DFT results

CuAu-type CuGaS<sub>2</sub>, carriers: electrons
functional: PBEsol, with HSE06's band energies
acoustic-phonon resistivity share ρ<sub>ac</sub>/ρ for electrons (nearest 5%): 0.0 %
DOS effective mass m*<sub>d</sub> of electrons with HSE06 band energies: 0.20 m_0